Calculated properties

Task: estimate the DFT-PBEsol result for ordered KAg4Te1.5Se1.5 (space group Pmm2).
Answer: lattice constant a 4.295 Å, lattice constant b 10.50 Å and lattice constant c 8.674 Å

Task: estimate the DFT-PBE result for ScZnInO4 (space group R3m).
Answer: lattice constant a 3.437 Å, lattice constant c 26.86 Å, density 5.241 g/cm³, mean distance to the nearest neighbour 2.055 Å and shortest distance between two atoms 1.985 Å

Task: estimate the DFT-PBEsol result for Hf substituting for Zr in rock-salt ZrN (space group Fm-3m) (1 in 16).
Answer: lattice constant a 4.550 Å, mean distance from the doped site to its 6 nearest neighbours 2.243 Å and change in volume per atom -0.181 %

Q: What does r²SCAN+D3(BJ) give for Sb substituting for Te (site 1 of 2) in W4S3Se3Te2 (space group P3m1) (1 in 6)?
A: The lattice constant a is 3.290 Å, the lattice constant c is 26.27 Å, the mean distance from the doped site to its 3 nearest neighbours is 2.777 Å and the change in volume per atom is -0.530 %.

Q: What does DFT-PBEsol give for the point defect N_O (next to 1 Ti) in ordered BaZr0.5Ti0.5O3 (space group P4mm) (1/24 substitution)?
A: The lattice constant a is 5.749 Å, the lattice constant c is 4.167 Å, the mean distance from the doped site to its nearest neighbour is 1.902 Å and the change in volume per atom is 0.174 %.

Q: What does DFT-PBE give for WTiO4 (space group Cmmm)?
A: The lattice constant a is 6.682 Å, the lattice constant b is 6.920 Å, the lattice constant c is 2.872 Å, the density is 7.395 g/cm³, the mean distance to the nearest neighbour is 1.990 Å and the shortest distance between two atoms is 1.969 Å.

Task: estimate the DFT-r2SCAN result for the point defect Mg_Sc (site 2 of 2) in YSc4N5 (space group C2/m) (1/12 substitution).
Answer: lattice constant a 10.76 Å, lattice constant b 3.241 Å, lattice constant c 7.963 Å, mean distance from the doped site to its 6 nearest neighbours 2.324 Å and change in volume per atom -0.270 %

Q: What does PBE+D3(BJ) give for the point defect Bi_Se in Sb2SSeI2 (space group Pmc2_1) (1/4 substitution)?
A: The lattice constant a is 4.098 Å, the lattice constant b is 10.28 Å, the lattice constant c is 8.649 Å, the mean distance from the doped site to its 3 nearest neighbours is 3.009 Å and the change in volume per atom is 1.706 %.

Q: What does DFT-PBE give for the point defect Cu_Co (site 1 of 2) in Fe4Co3Ni (space group P4/mmm) (doped with 8.33% copper)?
A: The lattice constant a is 2.875 Å, the lattice constant c is 11.18 Å, the mean distance from the doped site to its 8 nearest neighbours is 2.490 Å and the change in volume per atom is 0.369 %.

Task: estimate the DFT-PBE result for Ti2VCN2 (space group P-3m1) (remark: doubtful).
Answer: lattice constant a 2.994 Å and lattice constant c 7.323 Å

Task: estimate the DFT-PBEsol result for Bi2O2S (space group I4/mmm).
Answer: lattice constant a 3.819 Å, lattice constant c 11.91 Å, density 9.216 g/cm³, mean distance to the nearest neighbour 2.479 Å and mean distance from Bi to its 4 nearest neighbours 2.302 Å

Q: What does DFT (LDA) give for the point defect Si_Sb in pyrargyrite (Ag3SbS3) (1/4 substitution)?
A: The lattice constant a is 10.12 Å, the lattice constant c is 9.395 Å, the mean distance from the doped site to its 3 nearest neighbours is 2.250 Å and the change in volume per atom is -2.885 %.

Q: What does DFT-PBEsol give for a (110)-cut slab of IrCoAl2 (≈8-Å-thick layer)?
A: The lattice constant a is 4.128 Å, the lattice constant b is 5.838 Å, the mean distance to the nearest neighbour is 2.479 Å and the height between the outermost atoms is 6.395 Å.

Q: What does DFT-PBEsol give for the point defect Ge_N in nitratine (NaNO3) (doped with 25% germanium)?
A: The lattice constant a is 5.181 Å, the lattice constant c is 16.84 Å, the mean distance from the doped site to its 3 nearest neighbours is 1.705 Å and the change in volume per atom is 4.318 %.

Q: What does DFT-PBE give for PtSi2C2Sn (space group Imm2)?
A: The lattice constant a is 3.075 Å, the lattice constant b is 3.221 Å, the lattice constant c is 17.41 Å, the density is 7.592 g/cm³, the mean distance to the nearest neighbour is 2.009 Å and the shortest distance between two atoms is 1.860 Å.

Task: estimate the DFT-PBE result for the point defect Zn_In in InSb (space group P3m1) (1/18 substitution).
Answer: lattice constant a 4.657 Å, lattice constant c 7.682 Å, mean distance from the doped site to its 4 nearest neighbours 2.698 Å and change in volume per atom -1.409 %

Q: What does DFT-r2SCAN give for ordered HfSn0.5Ge0.5O4 (space group Cmmm)?
A: The lattice constant a is 6.636 Å, the lattice constant b is 6.700 Å and the lattice constant c is 6.247 Å.

Q: What does DFT-PBE give for the point defect Zr_Hf (next to 6 N) in Hf3TaC2N2 (space group R-3m) (1/12 substitution)?
A: The lattice constant a is 3.222 Å, the lattice constant c is 31.49 Å, the mean distance from the doped site to its 6 nearest neighbours is 2.298 Å and the change in volume per atom is 0.230 %.

Q: What does PBE+D3(BJ) give for ordered W0.5Mo0.5O2 (space group Cm)?
A: The lattice constant a is 10.10 Å, the lattice constant b is 2.824 Å, the lattice constant c is 4.892 Å, the density is 8.294 g/cm³, the mean distance to the nearest neighbour is 2.035 Å and the mean distance from W to its 6 nearest neighbours is 2.037 Å.

Task: estimate the DFT-r2SCAN result for rutile HfO2.
Answer: lattice constant a 4.816 Å, lattice constant c 3.206 Å, density 9.399 g/cm³, mean distance to the nearest neighbour 2.078 Å and shortest distance between two atoms 2.078 Å
As measured, HfO2 (tetragonal, P42/nmc) has a density of 10.01 g/cm³ (high-temperature phase).

Q: What does DFT-PBEsol give for the point defect As_Se (next to 3 Cd and 3 Sn) in SnCd2Se2Te (space group P3m1) (1/8 substitution)?
A: The lattice constant a is 4.125 Å, the lattice constant c is 10.11 Å, the mean distance from the doped site to its 6 nearest neighbours is 2.835 Å and the change in volume per atom is -0.930 %.

Q: What does DFT-r2SCAN give for PbSnS2 (space group Amm2)?
A: The lattice constant a is 4.168 Å, the lattice constant b is 4.131 Å and the lattice constant c is 11.86 Å.

Task: estimate the DFT-r2SCAN result for Cd substituting for Cu in CuInSTe (space group R3m) (1 in 7).
Answer: lattice constant a 4.270 Å, lattice constant c 20.32 Å, mean distance from the doped site to its 4 nearest neighbours 2.736 Å and change in volume per atom 3.154 %

Task: estimate the DFT-PBEsol result for Cd substituting for In (site 2 of 2) in InAlAs2 (space group R3m) (25% Cd).
Answer: lattice constant a 4.126 Å, lattice constant c 41.24 Å, mean distance from the doped site to its 4 nearest neighbours 2.627 Å and change in volume per atom -0.622 %

Task: estimate the DFT-r2SCAN result for the point defect Fe_Zn (site 3 of 5) in MgZn5O6 (space group Cm) (doped with 10% iron).
Answer: lattice constant a 11.83 Å, lattice constant b 3.257 Å, lattice constant c 7.638 Å, mean distance from the doped site to its 4 nearest neighbours 1.982 Å and change in volume per atom 0.582 %

Q: What does DFT-PBEsol give for the point defect In_Cd (site 2 of 2) in ordered Cd0.5Zn0.5O (space group P3m1) (1/8 substitution)?
A: The lattice constant a is 3.374 Å, the lattice constant c is 11.19 Å, the mean distance from the doped site to its 4 nearest neighbours is 2.057 Å and the change in volume per atom is -0.249 %.

Task: estimate the DFT-PBEsol result for BN (space group Cmc2_1) ((10-10) biaxial strain, ε∥ = -3%).
Answer: lattice constant a 2.466 Å, lattice constant b 4.434 Å and lattice constant c 4.079 Å

Task: estimate the DFT-PBE result for Pt4GeSi3 (space group Pm).
Answer: lattice constant a 5.712 Å, lattice constant b 3.649 Å, lattice constant c 6.048 Å, density 12.35 g/cm³, mean distance to the nearest neighbour 2.447 Å and β of the conventional cell 90.20 °

Task: estimate the DFT-PBE result for GaAlP2 (space group P3m1).
Answer: lattice constant a 3.884 Å and lattice constant c 6.388 Å

Q: What does PBE+D3(BJ) give for Sb2STe2 (space group R3m)?
A: The lattice constant a is 4.142 Å and the lattice constant c is 29.02 Å.

Task: estimate the r²SCAN+D3(BJ) result for the point defect Sc_W in ordered W0.5Mo0.5SSe (space group P3m1) (1/4 substitution).
Answer: lattice constant a 3.285 Å, lattice constant c 12.55 Å, mean distance from the doped site to its 6 nearest neighbours 2.548 Å and change in volume per atom 2.273 %

Q: What does DFT-PBE give for the point defect Sn_Si in tetragonal WSi2 (space group I4/mmm) (1/18 substitution)?
A: The lattice constant a is 3.256 Å, the lattice constant c is 7.945 Å, the mean distance from the doped site to its 10 nearest neighbours is 2.719 Å and the change in volume per atom is 2.616 %.